Calculated properties

Al3GaO4 (C2) was studied in GGA-PBEsol, where its harmonic mean of the directional hole effective masses equals 1.056 mₑ, its Hill-averaged shear modulus G_H equals 55.53 GPa, its Hill Young's modulus E_H equals 140.5 GPa, its largest normal-mode wavenumber at the simulation cell's Brillouin-zone center equals 705.0 cm^-1, its mixing enthalpy with respect to Immm GaO and Immm AlO equals -27.87 meV per atom and its Poisson's ratio from the Hill-averaged bulk and shear moduli equals 0.265.

Within HSE, Mg6SeS5 (Pm) is found to have a harmonic mean of the directional hole effective masses of 0.821 mₑ and a mixing enthalpy with respect to R3m MgSe and R3m MgS of 4.727 meV per atom.

Within GGA-PBEsol, Cs4Pb4I3Cl9 (Pm) (remark: doubtful) is found to have a harmonic mean of the directional hole effective masses of 1.664 mₑ.

Within TASK, Zr4S7Se (Cm) (remark: doubtful) is found to have a harmonic mean of the directional hole effective masses of 0.938 mₑ.

Within r²SCAN, Ca6HfSe8 (Fm-3m) is found to have a harmonic mean of the directional hole effective masses of 0.528 mₑ, a Hill-averaged shear modulus G_H of 31.45 GPa, a Hill Young's modulus E_H of 76.95 GPa, an elastic modulus C11 of 101.2 GPa, an elastic modulus C12 of 18.99 GPa and an elastic modulus C44 of 26.26 GPa.

CsRbBr2F12 (R-3m) was studied in LAK (remark: doubtful), where its harmonic mean of the directional hole effective masses equals 6.923 mₑ.

Within HSE06+D3(BJ), a free-standing 2D crystal of PuBr3-type NdBr3 (2L) is found to have a harmonic mean of the directional hole effective masses of 0.557 mₑ and a maximum spin magnetic moment on a single atom of 2.850 μ_B.

Within r²SCAN, PbN3Br (P2_1/m) (remark: doubtful) is found to have a harmonic mean of the directional hole effective masses of 1.238 mₑ.

Within rev-vdW-DF2, ZrSn4S10 (C2/m) is found to have a harmonic mean of the directional hole effective masses of 0.591 mₑ.

Within optB88-vdW, CsYCdBr6 (P312) (remark: doubtful) is found to have a harmonic mean of the directional hole effective masses of 4.638 mₑ.

Within r²SCAN+D3(BJ), AgSCO3F3 (R-3) is found to have a harmonic mean of the directional hole effective masses of 2.631 mₑ.

Sc4AlInN6 (Cmmm) was studied in DFT-LDA (remark: doubtful), where its harmonic mean of the directional hole effective masses equals 0.349 mₑ.

Within r²SCAN, Rb4Mg4Bi3As (I4mm) (remark: doubtful) is found to have a harmonic mean of the directional hole effective masses of 0.481 mₑ.

Within r²SCAN, Ba2CuAsO (P2_1/m) is found to have a harmonic mean of the directional hole effective masses of 0.419 mₑ, a Hill-averaged shear modulus G_H of 28.77 GPa, a Hill Young's modulus E_H of 73.23 GPa, a Poisson's ratio from the Hill-averaged bulk and shear moduli of 0.273, an isotropic aggregate V_P of 3.986 km/s and a transverse elastic wave velocity in the polycrystal of 2.229 km/s.

Within rev-vdW-DF2, Zr4S3OH4Br4 (R3m) is found to have a harmonic mean of the directional hole effective masses of 1.216 mₑ and a mixing enthalpy with respect to R3m ZrSHBr and R3m ZrOHBr of 6.480 meV per atom.

Within r²SCAN, AlGaS3 (Cc) is found to have a harmonic mean of the directional hole effective masses of 0.775 mₑ, a Hill-averaged shear modulus G_H of 21.82 GPa, a Hill Young's modulus E_H of 53.95 GPa, a mixing enthalpy with respect to I41md Ga2S3 and I41md Al2S3 of 2.714 meV per atom, a Poisson's ratio from the Hill-averaged bulk and shear moduli of 0.236 and an isotropic aggregate V_P of 4.880 km/s.